* amorphous oxide with a metal composition of In:Ga:Zn = 10:1:1, O atom (bonded to 4 In; 2.61 Å from the defect) at an O vacancy holding two H (charge 0; as two H on metals; the missing O was bonded to 4 In; nearest metals In at 2.1 Å, In at 2.2 Å, In at 2.3 Å, In at 2.3 Å and In at 3.4 Å): HSE06 on r2SCAN geometries (remark: such values missed their lab check; a learned potential made the glass; the sign means little, as η is near 1) ¹⁷O NMR quadrupolar coupling parameter C_Q -2.29 MHz
* amorphous Al₂O₃ with 7.2 OH/nm², reaction C6H5O* + H* → phenol at a full inhibitor layer of phenol (bound by phenol + OH* → C6H5O* + H2O; 3.6 per nm²), lateral cell area: 1.11 nm²: transition-state theory on rev-vdW-DF2//r2SCAN+rVV10 (remark: r2SCAN+rVV10 missed its lab check on layers' densities and losses; one patch of a glass that a learned potential made; the loss may only thin the layer; the slab has a lower form) log10 of the net rate per site in s⁻¹ at 150 °C, ignoring competing reactions 7.0, log10 of the net rate per site in s⁻¹ at 250 °C, ignoring competing reactions 8.5, log10 of the net rate per site in s⁻¹ at 350 °C, ignoring competing reactions 9.2, log10 of the net rate per site in s⁻¹ at 450 °C, ignoring competing reactions 9.7
* InCl₃(ads) on clean Ru(0001), coverage 0.99 per nm², reacted: split into InCl (on Ru) and 2 × Cl (on Ru), 2 In-Cl bonds opened: r2SCAN+rVV10 nonlocal vdW term of the adsorption energy -0.67 eV
* wurtzite Al₀.₆₇Sc₀.₃₃N co-doped with Si on 8.33% of cation sites and C on 8.33% of anion sites, zero stress, single Al₂₈Sc₁₆Si₄C₄N₄₄ SQS, monodomain state: LDA (remark: not checked against measurements) elastic stiffness constant C11 313 GPa, elastic stiffness constant C12 165 GPa, elastic stiffness constant C13 138 GPa, elastic stiffness constant C33 194 GPa, elastic stiffness constant C44 107 GPa
* cluster of 6 Mn atoms on the bare monoclinic HfO₂(1̄11) surface, best structure from the search, no reaction with the substrate: r2SCAN+rVV10 (remark: this method missed its lab check; rests on an intact structure that is metastable against reacting with the surface; the flat form isn't level) binding energy per atom relative to isolated adatoms (positive = bound) 0.74 eV, detachment energy of one atom to an isolated adatom 1.26 eV
* α-quartz silica [P3₂21], V(O)–Hᵢ complex, charge 0, spin 1/2, about C1 symmetry, nucleus: Si with 3 O at 1.62 to 1.64 Å, with the most spin: HSE06 (remark: this charge is never the stable one; the isotropic part lacks core polarization) Fermi-contact hyperfine coupling a for silicon-29 -1168 MHz, ²⁹Si dipolar hyperfine coupling T (A∥ = a_iso + 2T) -59.1 MHz
* La-doped antipolar orthorhombic Pbca Hf₀.₅Zr₀.₅O₂ with 6.25% La on the cation sites and 1.56% charge-compensating O vacancies on the O sites, polar-phase (001) in-plane lattice, ε∥ = -2%, this phase in its lowest-energy epitaxial orientation, single quasirandom Hf₁₅Zr₁₅La₂O₆₃ supercell: r2SCAN (remark: not checked against measurements) pseudocubic lattice parameter, shortest axis 4.976 Å, middle pseudocubic lattice parameter 5.192 Å, maximum pseudocubic lattice parameter 5.290 Å
* bare Cu(111), reaction Cl* + SiMe3* → SiMe3Cl (ligand's removal by a reducing agent's fragment; following SiMe3Cl → SiMe3* + Cl*; the grafted Si is bonded to three Cu of the surface), 0.88 nm² cell: transition-state theory on RPBE//r2SCAN+rVV10 (remark: not checked against measurements) log10 of the rate constant in s⁻¹ at 100 °C -0.6, log10 of the rate constant in s⁻¹ at 200 °C 2.3, log10 of the rate constant in s⁻¹ at 300 °C 4.1, log10 of the rate constant in s⁻¹ at 400 °C 5.5
* a-In-Zn-O (cation ratio In:Zn = 1:1), O atom (bonded to 3 In; to 4 In without the defect; 3.57 Å from the defect) at interstitial H (charge +1; as a hydroxyl; nearest metals In at 2.6 Å, In at 2.6 Å, In at 2.7 Å, In at 2.8 Å and In at 2.8 Å): LAK on r2SCAN geometries (remark: such values missed their lab check; a learned potential made the glass; includes a lasting rearrangement of the glass) ¹⁷O NMR quadrupolar coupling parameter C_Q 4.59 MHz
* isolated neutral Sr–Cd diatomic system, state: lowest found, energy reference: free atoms: scalar-relativistic Hartree-Fock (remark: not checked against measurements) interaction energy at a separation of 1.3 Å 65.51 eV, interaction energy at a separation of 1.4 Å 46.04 eV, interaction energy at a separation of 1.5 Å 32.95 eV, interaction energy at a separation of 1.6 Å 23.98 eV, interaction energy at a separation of 1.8 Å 13.42 eV, interaction energy at a separation of 2 Å 7.884 eV
* electron-induced ionization and fragmentation of an isolated Rh(OAc) molecule into atomic rhodium and a rearranged OAc⁺ ion (2 outgoing electrons): PBE0-D3(BJ)//ωB97X-D3(BJ) (remark: not checked against measurements; a ground state's spin is unsure; an atom's spin-orbit lowering may be too small) 0 K thermochemical limit for the reaction 11.26 eV
* gas-phase dissociative electron attachment e⁻ + GaH2(NMe2) → GaH(NMe2)⁻ + H: r2SCAN-D4//ωB97X-D3(BJ) (remark: not checked against measurements) 0 K thermochemical limit for the reaction 2.12 eV